Simulation summary

When the (11-20) face of AlBNP in #156 (film thickness 6.3 Å) is calculated with WC, the E_vac − E_CBM is 3.46 eV.

We ran DFT-LDA on the (100) face of Al3PAs2 in #119 (film thickness 7.9 Å) and found that its E_vac − E_CBM is 4.56 eV.

We ran r²SCAN on the (110) face of B1 ZnO (film thickness 6.0 Å) and found that its E_vac − E_CBM is 4.87 eV. Measurements on ZnO (P63mc) find an electron affinity of 4.2 eV (approximate value).

When a Te(Se) center in a sheet of MgPSe3 (sublattice concentration 1/24) is calculated with HSE, the E_vac − E_CBM is 3.54 eV.